Computed values

compound & space group & theory & remark & enthalpy of mixing ΔH$_{mix}$ from the P1 end members AlPOSe$_3$ and AlPOTe$_3$ [meV per atom] \\
\hline
AlPOTeSe$_2$ & No. 1 & HSE & doubtful: it includes the strain energy of another functional's geometry & 7.679 \\